Calculated properties

Calculations on the (11-20) surface of Sc2RuAl3 (P63/mmc) with r2SCAN+rVV10 yield a surface energy of 1.8 J/m2.